formula; symmetry; functional; computed electronic band gap [eV]
MgBe3Se4; P-43m; HSE06; 3.66
Cr2SiMoC4; P3m1, no. 156; mBEEF; 0.00